the monoclinic Hf2ZrC2 (10-1) surface (C2/m) was studied in r²SCAN, where its work function Φ equals 3.52 eV.
orthorhombic Lu2Ni2Ga (Immm) (elements: metals) was studied in GGA-PBEsol, where its energy cost of the most favourable interchange of two atoms of different species equals 0.85 eV.